Computed values

Mg3BiSb in P21/m, 300 K
functional: r2SCAN+rVV10
phonon thermal conductivity in the a direction inside one 100 nm grain: 0.87 W/(m K)
intragrain lattice thermal conductivity along b for a grain size of 100 nm: 2.2 W/(m K)
c-axis lattice thermal conductivity of a single 100 nm grain: 1.1 W/(m K)